Tl2MgSn2S6 (space group C2/m) by r2SCAN+rVV10 => nearest-neighbour Sn–S distance 2.56 Å, nearest-neighbour Mg–S distance 2.62 Å, nearest-neighbour Tl–S distance 3.16 Å
InHf4S8 (space group R-3m) by r2SCAN+rVV10 => nearest-neighbour Hf–S distance 2.54 Å, nearest-neighbour In–S distance 3.03 Å
Pt3Ag5 (space group R-3m) by r2SCAN => nearest-neighbour spacing d(Ag–Ag) 2.83 Å, nearest-neighbour Pt–Ag distance 2.83 Å, nearest-neighbour spacing d(Pt–Pt) 2.83 Å
CaAg3Al2 (space group P6/mmm) by r2SCAN => nearest-neighbour Ag–Al distance 2.68 Å, nearest-neighbour Ca–Al distance 3.27 Å